Calculated properties

When Cu2ZnMnIn2O6 (space group Pm) (start: r²SCAN+U) is calculated with DFT (r2SCAN+U), the energy gap Eg of the r²SCAN+U calculation used as input to G₀W₀ is 0.71 eV.